First-principles data

AuSe₂Sn₃ (space group No. 164) / r2SCAN+rVV10 / energy of formation: -0.29 eV/atom
C₇Y₄ (space group No. 14) / r²SCAN / density: 4.59 g/cm³ / energy above competing phases: -40 meV/atom / cohesive energy: 6.79 eV/atom
Nd₃NiTe (space group No. 11) / r²SCAN / volume: 28.8 Å³/atom
O₂₀Sn₉Ti (space group No. 12) / r²SCAN / lattice thermal conductivity in its best direction at 300 K by the Boltzmann equation in r2SCAN: 28.09 W/(m K)
Ag4Mn3O8 (space group R32) / HSE06 / calculated least direct gap: 2.08 eV / calculated band gap with spin-orbit coupling: 2.06 eV
BiO₃Tm (space group No. 161) / r²SCAN / energy of formation: -2.61 eV/atom
LaO₉V₃ (space group No. 11) / HSE06 / calculated least direct gap: 4.22 eV / calculated band gap with spin-orbit coupling: 4.20 eV
CuZn2F5 (space group Cmcm) / r2SCAN0 / calculated band gap: 3.22 eV
O₂Po (space group No. 225) / r2SCAN+rVV10 / net moment: 0.00 μB/atom
AuLuO₂ (space group No. 166) / r2SCANh / static permittivity: 10.7
double perovskite Ca₂O₆SbSc / HSE06 / calculated band gap: 5.78 eV
CdMg₂Te₅Zn₂ (space group No. 5), temperature: 900, bands: hse06, carriers: holes, doping: 19 / r2SCAN's bands fitted to HSE06's (with spin-orbit coupling) / band gap of the bands used, in HSE06 with spin-orbit coupling: 2.23 eV